Simulation summary

chalcopyrite NaPN2 (I-42d)
functional: r²SCAN+rVV10
mass density: 3.20 g cm⁻³
energy above the lowest-energy combination of other phases: -230 meV/atom
crystal binding energy relative to isolated atoms: 4.42 eV/atom

TiSnS3 (Pnma)
functional: r²SCAN+rVV10
mass density: 4.36 g cm⁻³
energy above the lowest-energy combination of other phases: 87 meV/atom
crystal binding energy relative to isolated atoms: 4.55 eV/atom
total density of states (TDOS) at EF: 0.13 per eV per atom

Cu3TiCl6 (P31m, trigonal)
functional: r²SCAN+U+rVV10
mass density: 3.56 g cm⁻³
energy above the lowest-energy combination of other phases: 61 meV/atom

Ag4SO4 (I-4)
functional: r²SCAN+D4
mass density: 6.40 g cm⁻³
energy above the lowest-energy combination of other phases: 87 meV/atom